| crystal | space group | system | method | cell volume per atom [Å^3/atom] |
|---|---|---|---|---|
| monoclinic PtTe4V | P2/m | +3% biaxial strain in the (100) plane | PBE+D3(BJ) | 25 |
| trigonal As2Ga3Sb | P3m1 | - | PET-MAD-S 1.6 (machine-learned potential) | 25 |